Q: What does HSE give for Ac3AlO6 (Cmc21)?
A: The net moment is 0.0 μB per atom.

Task: estimate the r²SCAN result for Yb3Cd2As2Se2 (R-3m).
Answer: net moment 0.0 μB per atom

Task: estimate the r²SCAN result for half-Heusler ZrNiBi.
Answer: net moment 0.0 μB per atom

Task: estimate the r²SCAN result for Ba3Y2O5F2 (I4/mmm).
Answer: net moment 0.0 μB per atom